Calculated properties

rhombohedral Sr3Nb2O8 (R-3m, No. 166)
functional: MS2
remark: doubtful: it includes the strain energy of another functional's geometry
heat of formation: -2.9 eV atom⁻¹

Rh2NiAl3 (P2/m)
functional: r2SCAN+rVV10
computed band-gap energy: 0.0 eV

rock-salt magnesium selenide, S_Se, 1 of 27 replaced
functional: PBEsol
substitution energy: -0.4 eV

orthorhombic Sr2Au (Pnnm, No. 58), neutral Sr_i, supercell of 24 atoms, under gold-rich conditions
functional: r2SCAN
E_form: 1.8 eV

cubic Cs2KRhF6 (Fm-3m, No. 225), neutral V_Cs, cell size N_atoms = 40
functional: r2SCAN
average outward breathing displacement of the defect's nearest neighbours: 0.134 angstrom
largest host-atom relaxation distance: 0.176 angstrom

tetragonal palladium tetrafluoride (I4_1md, No. 109), Ag_Pd, 1 of 8 replaced
functional: HSE06
lattice parameter a: 6.620 angstrom
unit-cell edge length c: 6.040 angstrom
average of the 6 shortest interatomic distances from the doping site: 1.998 angstrom
ΔV_atom/V_atom: 1.139 %

cubic V6PtNi (Pm-3, No. 200), neutral Ni_V, 32-atom supercell, elemental reference states
functional: PBEsol
E_form: 0.2 eV

KNaSmTaO5 (P4/nmm)
functional: HSE12
computed band-gap energy: 0.0 eV